DFT (LDA) predicts that CdMnP (space group No. 129) (remark: doubtful) has a volume of 14.4 Å³/atom.